First-principles data

HfO$_{2}$:(Al,Nb) in the polar Pca2₁ phase, on 3.12% and 3.12% of cation sites respectively (0 GPa, Hf$_{30}$AlNbO$_{64}$ quasirandom supercell, single configuration, single domain, 1-axis on the long axis, 3-axis on the polarization vector as defined from cubic fluorite) was studied in r2SCAN+rVV10 (remark: not checked against measurements), where its elastic tensor component C$_{44}$ equals 94 GPa, its elastic tensor component C$_{55}$ equals 93 GPa and its elastic tensor component C$_{66}$ equals 132 GPa.
A gain peak (mostly the symmetric C-H stretch of CH3 bonded to C) in the infrared difference spectrum (after less before, reacting groups only, field normal to the surface, 20 cm-1 line width) of the step O-H* + Mo(NtBu)2(NMe2)2 → O-Mo(NtBu)2(NMe2)* + HNMe2 on SiO$_{2}$(101) (α-cristobalite, 4.9 single silanols/nm²) (cell area 1.6 nm²) was studied in r2SCAN+rVV10 (remark: not checked against measurements; the product may have lower forms), where its gain in integrated IR intensity per cell, taken as that of one line of matching height equals 46 km/mol.
H2 adsorbed on Co(0001) slab carrying a complete H adlayer in the fcc hollows (cell footprint 0.84 nm², gas pressure set to 10 Pa) was studied in transition-state theory on optB88-vdW//r2SCAN+rVV10 (remark: not checked against measurements), where its lg θ$_{eq}$ for molecular adsorption at 250 °C, with no reactions considered equals -6.3.
A Zn atom (neighbours O at 2.03, 2.04, 2.04 and 2.27 Å; nearest metal Zn at 2.89 Å; 2.03 Å from the defect) at an O vacancy (charge +1; the missing O was bonded to 1 Ga and 3 Zn; nearest metals Zn at 1.7 Å, Zn at 2.0 Å, Zn at 2.6 Å, Ga at 2.7 Å and Ga at 3.4 Å) in a-In–Ga–Zn–O with cation ratio In:Ga:Zn = 1:3:6 was studied in r²SCAN (remark: a learned potential made the glass; this form is never the stable one in HSE06), where its atomic s spin population ρ$_{s}$ in the PAW sphere equals 0.027 electrons, its p contribution to the atom's net spin in its projector augmented-wave (PAW) sphere equals 0.021 electrons and its atomic d spin population ρ$_{d}$ within the PAW radius equals 0.010 electrons.
Ru-doped Pd(111) (one substitutional dopant, site 2.3 Å below the surface) was studied in r2SCAN+rVV10 on rescaled rev-vdW-DF2 geometries (remark: the same calculation in rev-vdW-DF2 missed its lab check on pure metals; magnetic, but relaxed without spin), where its substitution energy of Ru for Pd relative to bulk Ru and bulk Pd equals 0.50 eV and its energy of segregation from the corresponding site 4.5 Å deep to this site (negative if favorable) equals -0.06 eV.
An O atom (bonded to 1 In, 1 Ga and 1 Zn; 2.94 Å from the defect) at an O vacancy holding one H (charge +1; as H on metal; the missing O was bonded to 2 In, 1 Ga and 1 Zn; nearest metals Ga at 1.7 Å, In at 2.4 Å, Zn at 2.6 Å, In at 2.8 Å and Zn at 3.2 Å) in amorphous InGaZnO$_{4}$ was studied in LAK on r2SCAN geometries (remark: such values missed their lab check; a learned potential made the glass), where its ¹⁷O NMR quadrupolar coupling parameter C_Q equals 5.37 MHz.
The reaction [C5H7O2]* + Hf(NO3)4 → NO3* + [C5H7O2]Hf(NO3)3 at a full inhibitor layer of acetylacetone (enol) (bound by Hacac + NH2* → C5H7O2* + NH3; 3.4 per nm²) on amorphous Si3N4 with 4.3 NH2 and 4.3 NH per nm² (1.16 nm² cell) was studied in r2SCAN+rVV10 (remark: not checked against measurements; a higher saddle may lie on the way; from a constrained structure, not a true saddle; its edge-sharing tetrahedra may be unusually reactive; one patch of a glass that a learned potential made; the slab has a lower form), where its ΔE‡ relative to the separated reactants equals 2.68 eV and its E$_{a}$ from the adsorbed state equals 4.34 eV.
An isolated [100] nanowire with a diameter of 0.81 nm, made of ruthenium monosilicide (Pm$\bar{3}$m) (12-atom Ru$_{6}$Si$_{6}$ repeat unit, axial transport at 300 K) was studied in PBEsol + non-self-consistent spin-orbit coupling on rescaled r2SCAN geometries (remark: not checked against measurements; functionals differ widely on its moments; its moments gain little, and may vanish with more k-points), where its ballistic-limit conductance (chemical potential shift Δμ = -0.2 eV) equals 5.54 G₀, its ballistic-limit conductance (chemical potential shift Δμ = -0.1 eV) equals 6.53 G₀, its ballistic-limit conductance (chemical potential shift Δμ = +0.1 eV) equals 5.24 G₀ and its ballistic-limit conductance (chemical potential shift Δμ = +0.2 eV) equals 5.17 G₀.
Within HSE, the V$_\text{Si}$–B$_\text{Si}$ complex in 4H-silicon carbide (Si(h)–Si(h) pair, M = 3 μB (q = -2), M = 2 μB (q = -3), metastable at q = -3) (remark: the spin is unsure; the pair isn't bound at some charges; such values missed their lab check) is found to have a PL FWHM (0 K, hole capture, initial charge -3) of 0.38 eV.
Within ωB97M-V//ωB97X-D3(BJ), the dissociation of HfCl$_{4}$(CO)⁺ into HfCl$_{4}$⁺ and CO in the gas phase (remark: not checked against measurements) is found to have an energy of dissociation at 0 K of 1.02 eV.
dissociative ionization of gaseous TaF$_{3}$Cl$_{2}$ into TaF$_{3}$Cl + Cl⁺ + 2 e⁻ by electron impact was studied in CCSD(T)//ωB97X-D3(BJ) (remark: not checked against measurements), where its 0 K thermochemical limit for the reaction equals 17.05 eV.
gaseous AlMe2(SiCl3) was studied in PBE0-D3(BJ), where its Al-C internuclear separation (center-ligand) equals 1.945 Å, its Al-Si internuclear separation (center-ligand) equals 2.465 Å, its intrinsic atomic orbital (IAO) charge of the central Al atom equals 0.92 e and its net atomic charge of the central aluminum atom by Bader partitioning equals 2.21 e.